Computed values

With transition-state theory on rev-vdW-DF2//r2SCAN+rVV10, we obtain for the reaction O-H* + Si(nPr)(OMe)3 → O-Si(nPr)(OMe)2* + MeOH (Si(nPr)(OMe)3 = trimethoxy(propyl)silane) on methylated amorphous SiO2 (a model of SiOCH), with 2.8 Si-CH3 and 1.4 OH per nm² (1.45 nm² cell, gas at 10 Pa) (remark: this method missed its lab check on sticking probabilities; one patch of a glass that a learned potential made; the saddle covers only part of the step; the slab may have a lower form) a log10 of the site-normalised net rate (s⁻¹) at 150 °C, parallel reactions not considered of -8.5, a log10 of the site-normalised net rate (s⁻¹) at 250 °C, parallel reactions not considered of -7.8, a log10 of the site-normalised net rate (s⁻¹) at 350 °C, parallel reactions not considered of -7.3 and a log10 of the site-normalised net rate (s⁻¹) at 450 °C, parallel reactions not considered of -7.0.

With DFT-r2SCAN, we obtain for an O atom (bonded to 1 In, 1 Ga and 1 Zn; 3.01 Å from the defect) at an O vacancy holding one H (charge -1; as H on metal; the missing O was bonded to 1 In, 2 Ga and 1 Zn; nearest metals Zn at 1.5 Å, Ga at 1.8 Å, Ga at 2.1 Å, Zn at 2.6 Å and In at 3.6 Å) in non-crystalline In–Ga–Zn oxide with [In]:[Ga]:[Zn] = 2:3:1 (remark: not checked against measurements; a learned potential made the glass; metals trap two of the electrons, and in HSE06 such forms are almost never as stable as charge +1; without the cell's charged background, about 0.2 eV higher per unit of positive charge; with the core hole its sign may differ) an O 1s XPS binding energy shift (initial-state approximation) referenced to the mean of all O sites in the defect-free film of -0.50 eV and an initial-state chemical shift of the O 1s XPS binding energy from the same atom's defect-free value of -0.18 eV.

With LAK, we obtain for B2 ScIr (Pm-3m) (structure optimized with r2SCAN) an average carrier speed at the Fermi level of 7.68 ×10⁵ m/s.

Calculations on the reaction C2H5O* → C2H5* + O* at a full inhibitor layer of ethanol (bound by EtOH → C2H5O* + ½ H2; 6.7 per nm²) on W (110), bare (lateral cell area: 1.48 nm²) with transition-state theory on optB88-vdW//r2SCAN+rVV10 (remark: r2SCAN+rVV10 missed its lab check on layers' densities and losses; a lower path may exist; the products may lie far above their lowest places) yield a decadic logarithm of the reverse reaction rate constant, k in s⁻¹, at 250 °C of -4.9.

Calculations on C$_2$H$_6$ on TiN(111) covered by a full layer of O at the positions the next N atoms would take (molecular adsorption, coverage 1.08 nm⁻²) with r2SCAN+rVV10 (remark: an idealized termination) yield a net atoms-in-molecules (Bader) charge on the adsorbate of 0.00 e and an adsorption-induced work function change of -0.03 eV.

Calculations on CN-covered Al-terminated Al$_3$Ti(110) (simulation cell of 1.4 nm² in the surface plane) with RPBE//rev-vdW-DF2 (remark: not checked against measurements; the surface itself rearranges; at best metastable in rev-vdW-DF2; may be far too high, as forms that rebuild the surface were set aside) yield an integral formation energy per adsorbate at 10.0 nm⁻² coverage, vs. CH$_4$(g), NH$_3$(g) and H$_2$(g) of 2.80 eV.

With r2SCAN+rVV10, we obtain for Si(OEt)4 adsorbed on Ge(100)-(2×1), with one H on each dimer atom (molecular adsorption, coverage 0.78 nm⁻²) a minimum non-bonding separation of adsorbate O from surface H of 2.41 Å.

Calculations on orthorhombic Ga1 Pt2 (Pmma) (r2SCAN-optimized geometry with lattice parameters b < c < a) with r2SCAN + Boltzmann transport with a constant mean free path (remark: this method missed its lab check) yield a low-field ordinary Hall constant at 295 K for a field applied along the a direction (positive if hole-like) of -13.8 ×10⁻¹⁰ m³/C, a normal Hall coefficient at 295 K (low field along b, negative for n-type conduction) of -32.0 ×10⁻¹⁰ m³/C, a 295 K low-field ordinary Hall coefficient (B along c, electrons negative, holes positive) of 11.1 ×10⁻¹⁰ m³/C and an orientation-averaged normal Hall coefficient at 295 K (low field, negative for n-type conduction) of -11.5 ×10⁻¹⁰ m³/C.

With r2SCAN+rVV10 on rescaled r2SCAN geometries, we obtain for a N interstitial in cubic C1 Ta1 (Fm-3m) (ground-state site, N–C coordination number 1, nitrogen uptake from NH$_3$ with H$_2$ evolution) (remark: not checked against measurements) a solution energy without ZPE correction of 4.81 eV and a ZPE-corrected solution energy (ZPE from r2SCAN) of 4.43 eV.

Calculations on Pt2Al3 (P-3m1) (0.2 at.% excess Pt) with PBEsol + transition-state theory with r2SCAN vibrations (remark: the same calculation in r2SCAN missed its lab check on diffusion in compounds; a lower path may exist) yield an E$_a$ of the formula-unit net-transport diffusivity (not tracer) at 300 °C, ⊥ c of 2.18 eV, a lg(D$_{⊥c}$/(cm²/s)) for net, non-tracer transport of complete formula units, T = 100 °C of -32.6, a lg(D$_{⊥c}$/(cm²/s)) for net, non-tracer transport of complete formula units, T = 300 °C of -22.3 and a lg(D$_{⊥c}$/(cm²/s)) for net, non-tracer transport of complete formula units, T = 400 °C of -19.5.

With HSE06+D3(BJ)//r2SCAN+rVV10, we obtain for a 6-atom Ta cluster on bare MgO(100) (lowest form found, unreacted with the surface) (remark: the same calculation in r2SCAN+rVV10 missed its lab check) an energy per atom to break the cluster up completely into isolated adatoms on the surface of 3.29 eV, a cohesive energy per atom of the adsorbed cluster, including its bonding to the surface, vs. free atoms (positive = bound) of 5.41 eV and a splitting energy into 4-atom + 2-atom adsorbed clusters of 4.86 eV.

Calculations on a N substitutional next to a N substitutional in Si (charge 0, D3d symmetry, local vibrational mode: the 2nd highest of 2, shared by the defect's N and N, 2-fold degenerate) with DFT-r2SCAN yield a harmonic frequency ω of 675 cm-1, a harmonic vibrational frequency (64-site supercell, single k-point) of 667 cm-1 and a harmonic frequency with ¹⁵N substituted for ¹⁴N at both N atoms of the defect of 657 cm-1.

Calculations on the formation of IrH(Me-amd)(NH$_2$)(CO)$_2$ from Ir(Me-amd)(CO)$_2$ and NH$_3$ by gas-phase oxidative addition (Me-amd: N,N'-dimethylacetamidinate) with transition-state theory with Eckart tunneling on PW6B95-D3(BJ)//ωB97X-D3(BJ) (remark: the same calculation in ωB97M-V missed its lab check on rates; may be far slower at low pressure) yield a base-10 logarithm of the limiting high-pressure rate constant k$_∞$ in cm³ molecule⁻¹ s⁻¹ at 100 °C of -35.6, a base-10 logarithm of the limiting high-pressure rate constant k$_∞$ in cm³ molecule⁻¹ s⁻¹ at 200 °C of -31.0, a base-10 logarithm of the limiting high-pressure rate constant k$_∞$ in cm³ molecule⁻¹ s⁻¹ at 300 °C of -28.0 and a base-10 logarithm of the limiting high-pressure rate constant k$_∞$ in cm³ molecule⁻¹ s⁻¹ at 400 °C of -25.8.

With ωB97M-V/C-PCM//B3LYP-D4, we obtain for the aqueous cleavage of the Si-F bond of Si(OH)F2-F by OH⁻ (3 further explicit waters, etchant at 1 mol/L, associative path) (remark: this method missed its lab check) a ΔG of the reactant complex vs. separated reactants (25 °C) of -54.6 kJ mol⁻¹, a first transition-state Gibbs energy referenced to infinitely separated reactants (silicon–oxygen bond formation and 2 hydrogen transfers, 25 °C) of -6.8 kJ mol⁻¹, a free energy of the adduct intermediate relative to the isolated reactants at 25 °C of -81.0 kJ mol⁻¹, a ΔG(isolated reactants → transition state 2) for cleavage of the Si–F bond at 25 °C of -45.7 kJ mol⁻¹ and a free energy of the product complex with respect to the isolated reactants at 25 °C of -67.5 kJ mol⁻¹.

Calculations on a vacant Hf site in monoclinic HfO$_2$ (μ$_{tot}$(q = -1) = 1 μB, μ$_{tot}$(q = -2) = 0 μB, q = -2 in a metastable atomic configuration) with DD-r2SCAN (remark: one charge is never the lowest (negative U); one vibration describes it poorly; the host also self-traps holes; such barriers missed their lab check, and real ones can be far lower) yield an E$_b$ (Marcus), hole capture, q = -2 of 0.12 eV.

With CCSD(T)//ωB97X-D3(BJ), we obtain for the gas-phase dissociation Zn(NMe2) → Zn + NMe2 (remark: not checked against measurements) an energy required to break the bond at T = 0 K of 0.52 eV.